germanium, Ga–C complex (Ga<sub>Ge</sub>–C<sub>Ge</sub>), ground-state configuration in each charge state; DD-r2SCAN; charge-state -1 relaxation volume, Fermi level pinned to the valence band edge -26.7 Å^3; relaxation volume for q = -1, E<sub>F</sub> at the CBM -34.5 Å^3; sensitivity of the defect formation energy to biaxial tensile strain in the (001) plane, charge state -1, electron chemical potential at the VBM 160 meV/%; minimum ∂E<sub>form</sub>/∂ε over orientations, uniaxial tension along [110] with lateral relaxation, charge state -1, Fermi level at E<sub>v</sub> 78 meV/%; max. dE_f/dε over orientations (uniaxial stress ∥ [110], tensile ε > 0, q = -1, E<sub>F</sub> = E<sub>VBM</sub>) 80 meV/%
quartz (silicon dioxide) (P3<sub>2</sub>21), Al–Al complex (Al<sub>Si</sub>–Al<sub>Si</sub>), ground-state configuration in each charge state; HSE06 (remark: not checked against measurements); charge-state -1 relaxation volume, Fermi level pinned to the valence band edge 20.7 Å^3; relaxation volume for q = -1, E<sub>F</sub> at the CBM 3.9 Å^3
silicon, vacancy–Se complex (V<sub>Si</sub>–Se<sub>Si</sub>), ground-state configuration in each charge state; HSE06; charge-state -1 relaxation volume, Fermi level pinned to the valence band edge -15.1 Å^3; relaxation volume for q = -1, E<sub>F</sub> at the CBM -12.2 Å^3; lowest (most negative or least positive) strain derivative of the formation energy among defect orientations, (001) biaxial tension, charge state -1, Fermi level at the valence band maximum 87 meV/%; largest (most positive) strain derivative of the formation energy among defect orientations, (001) biaxial tension, charge state -1, Fermi level at the valence band maximum 174 meV/%; minimum ∂E<sub>form</sub>/∂ε over orientations, uniaxial tension along [110] with lateral relaxation, charge state -1, Fermi level at E<sub>v</sub> 16 meV/%; max. dE_f/dε over orientations (uniaxial stress ∥ [110], tensile ε > 0, q = -1, E<sub>F</sub> = E<sub>VBM</sub>) 147 meV/%
zinc-blende ZnS, vacancy–Al complex (V<sub>S</sub>–Al<sub>Zn</sub>), ground-state configuration in each charge state; r²SCAN (remark: the pair may not be bound; not checked against measurements); charge-state +1 relaxation volume, Fermi level pinned to the valence band edge -6.5 Å^3; relaxation volume for q = +1, E<sub>F</sub> at the CBM 2.9 Å^3; lowest (most negative or least positive) strain derivative of the formation energy among defect orientations, (001) biaxial tension, charge state +1, Fermi level at the valence band maximum 4 meV/%; largest (most positive) strain derivative of the formation energy among defect orientations, (001) biaxial tension, charge state +1, Fermi level at the valence band maximum 69 meV/%; minimum ∂E<sub>form</sub>/∂ε over orientations, uniaxial tension along [110] with lateral relaxation, charge state +1, Fermi level at E<sub>v</sub> -4 meV/%; max. dE_f/dε over orientations (uniaxial stress ∥ [110], tensile ε > 0, q = +1, E<sub>F</sub> = E<sub>VBM</sub>) 70 meV/%
4H-SiC (P63mc), Al on Si's site next to interstitial F, in its lowest form at each charge; HSE06 (remark: the pair may not be bound; not checked against measurements); charge-state -2 relaxation volume, Fermi level pinned to the valence band edge 12.6 Å^3; relaxation volume for q = -2, E<sub>F</sub> at the CBM 11.8 Å^3; sensitivity of the defect formation energy to biaxial tensile strain in the (001) plane, charge state -2, electron chemical potential at the VBM -250 meV/%; minimum ∂E<sub>form</sub>/∂ε over orientations, uniaxial tension along [100] with lateral relaxation, charge state -2, Fermi level at E<sub>v</sub> -104 meV/%; max. dE_f/dε over orientations (uniaxial stress ∥ [100], tensile ε > 0, q = -2, E<sub>F</sub> = E<sub>VBM</sub>) -97 meV/%
cubic boron nitride, Ni interstitial, in the lowest-energy configuration along its migration path; r²SCAN (remark: not checked against measurements); Ω<sub>rel</sub> at q = 0 15.5 Å^3
CuAu-I ordered InGaAs2 (P-4m2), Sn on In's site next to a vacancy of Ga, an ordered alloy, in its lowest form at each charge; HSE06 (remark: not checked against measurements); charge-state -2 relaxation volume, Fermi level pinned to the valence band edge -14.7 Å^3; relaxation volume for q = -2, E<sub>F</sub> at the CBM -48.0 Å^3; sensitivity of the defect formation energy to biaxial tensile strain in the (001) plane, charge state -2, electron chemical potential at the VBM 95 meV/%; minimum strain derivative of the defect formation energy over orientations, uniaxial tension along [100] of the tetragonal cell, charge state -2, Fermi level at the VBM 45 meV/%; formation energy change per unit tensile strain under uniaxial stress along [100] (tetragonal axes), highest value over orientations, q = -2, E<sub>F</sub> at the valence band maximum 48 meV/%
monoclinic zirconium oxide, Nb–La complex (Nb<sub>Zr</sub>–La<sub>Zr</sub>), ground-state configuration in each charge state; DD-r2SCAN (remark: not checked against measurements); Ω<sub>rel</sub> at q = 0 9.3 Å^3; dE_f/dε for biaxial strain in the (001) plane, tension positive, q = 0 -158 meV/%; formation energy change per unit tensile strain under [100] uniaxial stress, defect charge 0 -47 meV/%
aluminum nitride, Si–Ca complex (Si<sub>Al</sub>–Ca<sub>Al</sub>), ground-state configuration in each charge state; HSE06 (remark: not checked against measurements); Ω<sub>rel</sub> at q = 0 8.6 Å^3; dE_f/dε for biaxial strain in the (001) plane, tension positive, q = 0 -221 meV/%; minimum ∂E<sub>form</sub>/∂ε over orientations, uniaxial tension along [100] with lateral relaxation, charge state 0 -100 meV/%; maximum ∂E<sub>form</sub>/∂ε over orientations, uniaxial tension along [100] with lateral relaxation, charge state 0 -67 meV/%
gallium(III) phosphide, Au interstitial, in the lowest-energy configuration along its migration path; PBEsol (remark: a rival form or path lies close; not checked against measurements); charge-state +1 relaxation volume, Fermi level pinned to the valence band edge 23.3 Å^3; relaxation volume for q = +1, E<sub>F</sub> at the CBM 19.9 Å^3
monoclinic HfO2 (P21/c), Y on Hf's site next to a vacancy of O, in its lowest form at each charge; HSE06 (remark: not checked against measurements); charge-state -1 relaxation volume, Fermi level pinned to the valence band edge 4.3 Å^3; relaxation volume for q = -1, E<sub>F</sub> at the CBM 4.2 Å^3; sensitivity of the defect formation energy to biaxial tensile strain in the (001) plane, charge state -1, electron chemical potential at the VBM -108 meV/%; slope of defect formation energy vs. tensile strain, uniaxial stress along [100], charge -1, Fermi level at the valence band edge -56 meV/%
zinc-blende AlAs (F-43m), C on As's site next to Si on Al's site, in its lowest form at each charge; DD-r2SCAN (remark: not checked against measurements); Ω<sub>rel</sub> at q = 0 -34.6 Å^3; dE_f/dε for biaxial strain in the (001) plane, tension positive, q = 0 177 meV/%; minimum ∂E<sub>form</sub>/∂ε over orientations, uniaxial tension along [110] with lateral relaxation, charge state 0 82 meV/%; maximum ∂E<sub>form</sub>/∂ε over orientations, uniaxial tension along [110] with lateral relaxation, charge state 0 92 meV/%
ordered Hf<sub>0.5</sub>Zr<sub>0.5</sub>O<sub>2</sub> (Pc), Sc–F complex (Sc<sub>Hf</sub>–F<sub>O</sub>), alloy with ordered site occupancies, energetically preferred defect structure taken separately for each charge; HSEsol (remark: not checked against measurements); charge-state -1 relaxation volume, Fermi level pinned to the valence band edge 3.2 Å^3; relaxation volume for q = -1, E<sub>F</sub> at the CBM 0.9 Å^3
bixbyite indium sesquioxide, Mg–Hf complex (Mg<sub>In</sub>–Hf<sub>In</sub>), ground-state configuration in each charge state; HSEsol (remark: not checked against measurements); Ω<sub>rel</sub> at q = 0 -5.5 Å^3; lower bound over defect orientations of the formation energy change per unit tensile biaxial strain in the (001) plane, defect charge 0 57 meV/%; upper bound over defect orientations of the formation energy change per unit tensile biaxial strain in the (001) plane, defect charge 0 67 meV/%; minimum ∂E<sub>form</sub>/∂ε over orientations, uniaxial tension along [110] with lateral relaxation, charge state 0 15 meV/%; maximum ∂E<sub>form</sub>/∂ε over orientations, uniaxial tension along [110] with lateral relaxation, charge state 0 27 meV/%
trinickel silicide (Pm-3m), phosphorus trapped by the nickel vacancy, 11 Ni and 1 Si neighbouring P, after migration of one Si from its own sublattice to that of Ni; r²SCAN (remark: rough, from a coarse k-mesh); Ω<sub>rel</sub> 1.8 Å^3
hafnon (hafnium orthosilicate), P–B complex (P<sub>Si</sub>–B<sub>Si</sub>), ground-state configuration in each charge state; r²SCAN (remark: not checked against measurements); Ω<sub>rel</sub> at q = 0 -8.6 Å^3; dE_f/dε for biaxial strain in the (001) plane, tension positive, q = 0 84 meV/%; minimum ∂E<sub>form</sub>/∂ε over orientations, uniaxial tension along [100] with lateral relaxation, charge state 0 38 meV/%; maximum ∂E<sub>form</sub>/∂ε over orientations, uniaxial tension along [100] with lateral relaxation, charge state 0 42 meV/%